Simulation summary

According to LDA, the (110) facet of tetragonal Al₂GeS (#122) (3.9 Å film) (remark: doubtful: it includes the strain energy of another functional's geometry) has a surface energy of 0.69 J/m².

At the r2SCAN level, the (100) facet of tetragonal Mg-Pd-Al compound Mg₄PdAl (#97) (13.4 Å film) shows a density of states within about 0.2 eV of the Fermi level of 0.409 states/eV per atom.

According to r2SCAN, monoclinic Cu-Co-Al compound Cu₂Co₂Al₇ (#12) has a mean distance from Co to its 10 nearest neighbours of 2.555 Å.

According to HSE06, Ag substituting for Pt (12-fold site) in Pt5InGe (P4/mmm) (1 in 20) has a substitution energy of 0.24 eV.

According to HSE06, the (10-10) facet of trigonal iridium palladium telluride IrPd₂Te₆ (#162) (6.2 Å film) has a computed band gap of 0.00 eV.

According to TM, orthorhombic cesium rubidium thallium antimonide CsRbTlSb (#44) (remark: doubtful: it includes the strain energy of another functional's geometry) has a formation energy of -0.32 eV per atom.

At the r2SCAN level, Zr2Ni2Ag (P4/mbm) shows a computed band gap of 0.00 eV.

According to r2SCAN, tetragonal barium iron cobalt phosphide BaFeCoP₂ (#119) has a bulk modulus of 101 GPa.

According to r²SCAN+rVV10, Ru substituting for Co in Co2AlSi2 (P-3m1) (1 in 12) has a density of states within about 0.4 eV of the Fermi level of 0.345 states/eV per atom.

According to r2SCAN, the (11-20) surface of ScVO3 (R-3) (5.1 Å film) has a work function of 3.85 eV.

According to r²SCAN+D3(BJ)+SOC, Sc3RhAl3Sn2 (P-62m) has a computed band gap of 0.00 eV.

At the r²SCAN+SOC level, the (11-20) facet of rhombohedral NaZr₂AsTe₂ (#166) (4.0 Å film) shows an ionization potential of 4.18 eV.

At the optB88-vdW level, Cs3RbTl2Cl10 (Pmm2) (remark: doubtful: it includes the strain energy of another functional's geometry) shows an energy of mixing from Cs2TlCl5 and Rb2TlCl5 in the I4mm structure of 0.820 meV/atom.

At the DD-r²SCANH level, a neutral O interstitial defect (Oᵢ) in trigonal B₆PAs₃Sb₂ (#156) (48-atom cell) shows a computed widest gap near the Fermi level of 0.660 eV and a computed gap between filled and empty levels of 0.660 eV.

At the PBEsol level, the (100) facet of tetragonal Sr-Pt-Zn compound SrPtZn (#129) (10.8 Å film) shows a surface energy of 0.91 J/m².

According to rev-vdW-DF2, La3Pd (Pnma) (remark: doubtful: it includes the strain energy of another functional's geometry) has a formation energy of -0.41 eV per atom.